First-principles data

Cs2HfBrCl4I (I4mm) by DFT-HSE06 -> energy of formation -2.01 eV per atom
Ni3Si4 (R-3m) by SevenNet-l3i5 (machine-learned potential) -> energy of formation -0.42 eV per atom
PrMn2Ge2 (I4/mmm) by DFT-r2SCAN (remark: doubtful) -> energy of formation -0.66 eV per atom
Fr3IrF6 (Fm-3m) by DFT-r2SCAN -> energy of formation -2.44 eV per atom